Calculated properties

When a (11-20)-oriented surface of cadmium metagermanate (R-3c, rhombohedral) (10.6 Å film) is calculated with PBEsol (remark: doubtful: the cells may differ in a second way, such as a distortion that only some of them made, so their differences needn't come from the stated change), the electron affinity is 5.20 eV. When a thin (100)-oriented layer of germanium(II) telluride (about 12 Å thick) is calculated with revPBE, the electron affinity is 3.84 eV. When a nanosheet of InGa$_5$Te$_6$ (Cm, monoclinic) (1 layer) is calculated with PBE+D3(BJ), the electron affinity is 3.81 eV. When the (110) surface of zinc-blende CdTe (F-43m) (9.3 Å film) is calculated with HSE06, the electron affinity is 3.48 eV. In experiments on CdTe (F-43m), the electron affinity is 4.28 eV (p-type). When a nanosheet of HfZrS$_6$ (Pm, monoclinic) (1 layer) is calculated with PBE (remark: doubtful), the electron affinity is 5.01 eV. When a (100)-oriented surface of monoclinic AlGaO$_3$ (17.7 Å film) is calculated with PBEsol, the electron affinity is 3.89 eV. We ran HSE06@PBE on a (110)-oriented surface of zinc-blende SiGe (11.8 Å film, hydrogen-capped) and found that its electron affinity is 3.22 eV. When a nanosheet of Ga$_2$TeS is calculated with PBEsol (remark: doubtful), the electron affinity is 4.54 eV.